Compound & Symmetry & Functional & Remark & Total magnetic moment per atom [μB per atom] \\
\hline
Sc$_{2}$FeMnO$_{6}$ & P31m & r2SCAN & - & 0.0 \\
In$_{3}$O$_{4}$ & R3m & r2SCAN & - & 0.0 \\
MoTi$_{3}$N$_{5}$ & P2$_{1}$/m & r2SCAN & - & 0.0 \\
Ga2AlB3 & P-3m1 & r2SCAN & - & 0.0 \\
Zr$_{2}$MgO$_{2}$N$_{2}$ & F$\bar{4}$3m & r2SCAN & - & 0.0 \\
Tm$_{2}$GeTe$_{4}$ & Pc & r2SCAN+rVV10 & 4f moments left out & 0.0 \\
CoNiMgCuSe$_{4}$ & P6$_{3}$/mmc & r2SCAN+rVV10 & - & 0.0 \\
Mn$_{4}$AsPo$_{2}$ & I4/mmm & r2SCAN & - & 0.0 \\
BiNb2O7 & P-1 & r2SCAN+rVV10 & - & 0.0 \\
SnAlInO$_{4}$ & C2/m & r2SCAN+rVV10 & - & 0.0 \\
Sr$_{2}$B & Cmcm & r2SCAN & - & 0.0 \\
HfYbDy & Pmmn & r2SCAN & 4f moments left out; the magnetic order is undecided & 0.0 \\
PtPd$_{2}$Ni$_{2}$ & R$\bar{3}$m & r2SCAN & - & 0.0 \\
Pd$_{3}$Co$_{5}$ & Cmmm & r2SCAN & - & 1.4 \\
nickelous chloride (NiCl$_{2}$) & Pbcn & r2SCAN+U & - & 0.0 \\
InAgF$_{4}$ & R$\bar{3}$m & r2SCAN & - & 0.0 \\
simple cubic elemental bismuth & Pm$\bar{3}$m & r2SCAN+rVV10 & - & 0.0 \\
Ta$_{3}$TiC & P2/m & r2SCAN & the magnetic order is undecided & 0.0 \\
V$_{2}$Ti$_{4}$Al$_{2}$Sr$_{7}$As$_{2}$O$_{17}$ & I4/mmm & r2SCAN & - & 0.0 \\
Bi$_{4}$Zn$_{3}$Ba$_{3}$ & P2$_{1}$/m & r2SCAN & - & 0.0 \\
SnCuW$_{2}$ & R$\bar{3}$m & r2SCAN & - & 0.0 \\
FeMn$_{2}$S$_{3}$ & I4/mmm & r2SCAN & - & 0.0 \\
Al$_{5}$AuSi$_{4}$ & P$\bar{4}$m2 & r2SCAN & - & 0.0 \\
SnMn$_{6}$ & C2/m & r2SCAN & - & 0.0 \\